Calculated properties

| crystal | case | theory | remark | Ta 4f7/2 binding energy (referenced to the Fermi level, calibrated to one measured line) [eV] |
|---|---|---|---|---|
| clean, distorted cubic TaN(100) surface | surface Ta atom (bonded to 5 N, and to Cl of the adsorbate; level with the adsorbate-free surface's top heavy atom) beside reacted Cl2 (split into 2 × Cl (on Ta)), at a coverage of 0.65/nm² | RPBE ΔSCF on r2SCAN+rVV10 geometries | its lab check passed, but had no case like this; the thin slab distorts; the surface is metastable, as it has a lower form; the slab is probably too thin, so it may be 0.4 eV off; its calibration, in a metal, may not carry over; other products may be lower | 24.08 |